Simulation summary

ReO2 + H⁻ channel of DEA to gaseous ReO2H by r2SCAN-D4//ωB97X-D3(BJ) (remark: not checked against measurements; a ground state's spin is unsure) -> thermochemical onset at 0 K 2.61 eV
gas-phase dissociative ionization e⁻ + Ru(C2Me2)(CO)4 → Ru(C2Me2)(CO)3 + CO⁺ + 2 e⁻, C2Me2: 2-butyne by B2GP-PLYP-D3(BJ)//ωB97X-D3(BJ) (remark: not checked against measurements) -> thermochemical onset at 0 K 14.95 eV
gas-phase dissociative ionization e⁻ + GaMe2(NMe2) → GaMe(NMe2)⁺ + CH3 + 2 e⁻ by PBE0-D3(BJ)//ωB97X-D3(BJ) (remark: not checked against measurements) -> thermochemical onset at 0 K 9.28 eV
the gas-phase dissociative ionization e⁻ + GaCl2(dmp) → GaCl(dmp)⁺ + Cl + 2 e⁻, dmp: 3-dimethylaminopropyl by PBE0-D3(BJ)//ωB97X-D3(BJ) (remark: not checked against measurements) -> thermochemical onset at 0 K 10.16 eV
gas-phase dissociative ionization e⁻ + Zr(iPr)Cl3 → Zr(iPr)Cl2 + Cl⁺ + 2 e⁻ by PBE0-D3(BJ)//ωB97X-D3(BJ) (remark: not checked against measurements) -> thermochemical onset at 0 K 17.99 eV
the gas-phase dissociative electron attachment e⁻ + ZnMe(O2CH) → Zn(O2CH) + CH3⁻ by ωB97M-V//ωB97X-D3(BJ) (remark: not checked against measurements) -> thermochemical onset at 0 K 3.11 eV
gas-phase dissociative attachment (e + MoF5(SH) → SH + MoF5⁻) by PBE0-D3(BJ)//ωB97X-D3(BJ) (remark: not checked against measurements) -> thermochemical onset at 0 K -1.90 eV
process WF2Cl3(g) + e⁻ → WF2Cl2(g) + Cl⁺(g) + 2e⁻ by PBE0-D3(BJ)//ωB97X-D3(BJ) (remark: not checked against measurements) -> thermochemical onset at 0 K 16.36 eV
gas-phase dissociative ionization e⁻ + BMe2(NHMe) → BMe(NHMe) + CH3⁺ + 2 e⁻ by CCSD(T)//ωB97X-D3(BJ) (remark: not checked against measurements) -> thermochemical onset at 0 K 14.17 eV
gas-phase dissociative electron attachment e⁻ + NEtMe2 → NMe2 + C2H5⁻, parent molecule: ethyldimethylamine by CCSD(T)//ωB97X-D3(BJ) (remark: not checked against measurements) -> thermochemical onset at 0 K 3.53 eV
dissociative electron capture by gaseous Zr(O)H2 to give Zr(O)H⁻ and atomic hydrogen by B2GP-PLYP-D3(BJ)//ωB97X-D3(BJ) (remark: not checked against measurements) -> thermochemical onset at 0 K 1.73 eV
gas-phase dissociative electron attachment e⁻ + Sn(O)Me → SnMe⁻ + O by r2SCAN-D4//ωB97X-D3(BJ) (remark: not checked against measurements) -> thermochemical onset at 0 K 2.91 eV
process GaH(NH2)2(g) + e⁻ → Ga(NH2)2(g) + H⁺(g) + 2e⁻ by CCSD(T)//ωB97X-D3(BJ) (remark: not checked against measurements) -> thermochemical onset at 0 K 17.19 eV
the gas-phase dissociative ionization e⁻ + SiF3(Me-amd) → SiF2(Me-amd)⁺ + F + 2 e⁻, Me-amd: N,N'-dimethylacetamidinato by r2SCAN-D4//ωB97X-D3(BJ) (remark: not checked against measurements) -> thermochemical onset at 0 K 11.71 eV
gas-phase ion-pair formation e⁻ + ZnEt(SMe) → ZnEt⁺ + SMe⁻ + e⁻ by PBE0-D3(BJ)//ωB97X-D3(BJ) (remark: not checked against measurements) -> thermochemical onset at 0 K 8.53 eV
CaH + H⁻ channel of DEA to gaseous CaH2 by r2SCAN-D4//ωB97X-D3(BJ) (remark: not checked against measurements) -> thermochemical onset at 0 K 1.77 eV
the gas-phase dissociative electron attachment e⁻ + AlF3(NCMe) → AlF3⁻ + MeCN, NCMe: acetonitrile by CCSD(T)//ωB97X-D3(BJ) (remark: not checked against measurements) -> thermochemical onset at 0 K 0.41 eV
gas-phase dipolar dissociation e⁻ + Mn(CO)2 → Mn(CO)⁻ + CO⁺ + e⁻ by CCSD(T)//ωB97X-D3(BJ) (remark: not checked against measurements; some of this molecule's thresholds have a large triples correction; spin-contaminated) -> thermochemical onset at 0 K 14.06 eV
reaction InHBr2(g) + e⁻ → InHBr⁺(g) + Br(g) + 2e⁻ by r2SCAN-D4//ωB97X-D3(BJ) (remark: not checked against measurements) -> thermochemical onset at 0 K 10.74 eV
gas-phase ion-pair formation e⁻ + Hf(OEt)2 → Hf(OEt)⁺ + OEt⁻ + e⁻ by B2GP-PLYP-D3(BJ)//ωB97X-D3(BJ) (remark: not checked against measurements) -> thermochemical onset at 0 K 9.61 eV
gas-phase dipolar dissociation e⁻ + Cr(CO)3 → Cr(CO)2⁻ + CO⁺ + e⁻ by B2GP-PLYP-D3(BJ)//ωB97X-D3(BJ) (remark: not checked against measurements; a ground state's spin is unsure) -> thermochemical onset at 0 K 14.65 eV
TaH + F⁻ channel of DEA to gaseous TaHF by B2GP-PLYP-D3(BJ)//ωB97X-D3(BJ) (remark: not checked against measurements; includes a large, rough spin-orbit shift; a ground state's spin is unsure) -> thermochemical onset at 0 K 2.99 eV
the gas-phase ion-pair formation e⁻ + CuCl(vtms) → Cu(vtms)⁺ (rearranged) + Cl⁻ + e⁻, vtms: vinyltrimethylsilane by PBE0-D3(BJ)//ωB97X-D3(BJ) (remark: not checked against measurements) -> thermochemical onset at 0 K 6.99 eV
the gas-phase dissociative electron attachment e⁻ + ReO3(OMe) → ReO2(OMe)⁻ + O by PBE0-D3(BJ)//ωB97X-D3(BJ) (remark: not checked against measurements) -> thermochemical onset at 0 K 4.24 eV